compound  case  functional  remark  shortest bond length O-Hf [Å]  longest bond length O-Hf [Å]  bond length O-Ti (to the adsorbate) [Å]
hydroxylated monoclinic (-111) HfO2 with surface densities of 2.3 × 10¹⁴ cm⁻² terminal OH, 2.3 × 10¹⁴ cm⁻² bridging OH and 2.3 × 10¹⁴ cm⁻² H2O  surface O atom (bonded to 3 Hf, and to Ti of the adsorbate; 1.5 Å below the adsorbate-free surface's top heavy atom) beside the adsorbed product of the step O-H* + Ti(OiPr)4 → O-Ti(OiPr)3* + iPrOH, θ = 0.76 nm⁻²  r2SCAN+rVV10  the product may have lower forms  2.19  2.33  2.09